Calculated properties

| crystal | space group | method | average bond length from Sr to its 16 closest atoms [Å] | average bond length from Ba to its 16 closest atoms [Å] |
|---|---|---|---|---|
| Cd₂SrBaNa₄Sb₄ | Pm | DFT (PBEsol) | 3.747 | 3.773 |